DFT results

formula; case; functional; remark; result
a-SiO2 with an areal fluorine density of 4.1×10¹⁴ cm⁻²; "etch step (*O)2SiF2 + Cl(g) → (*O)SiClF2 + *O• (Cl• breaking the Si-O back bond, from the Si side; once the site has reacted with 1 HF), Si site, starting bonds (Å): F 1.56, F 1.57, O 1.60, O 1.60, cell 1.45 nm²"; ωB97M-V//r2SCAN+rVV10; "r2SCAN+rVV10 missed its lab check on barriers; one patch of a glass that a learned potential made; one site of one small amorphous model; semilocal DFT tends to lower or remove radicals' barriers; the surface is metastable, as it has a lower form"; "activation energy E_a, referenced to the adsorbed state 1.53 eV; E_a,overall (largest rise from any state to a later one) 1.53 eV"
ferroelectric orthorhombic HfO2; Ti_Hf-F_O complex, charge +2, spin 1/2, on the O site with 3 Hf at a mean 2.10 Å, about C1 symmetry, nucleus: Ti with 6 O at 1.88 to 2.10 Å and 1 F at 2.47 Å, part of the defect, 2.1 Å from the atom with the most spin; r2SCAN on HSE06 geometries; "not checked against measurements; the electron may be partly the host's own"; ⁴⁷Ti QCC 46.0 MHz